First-principles data

MgTi3ON3 (P4/mmm) was studied in PET-OMAD, Reuss's bound at 300 K (on a structure that the potential relaxed and DFT didn't), where its Reuss bulk modulus at 300 K from a machine-learning interatomic potential equals 210 GPa.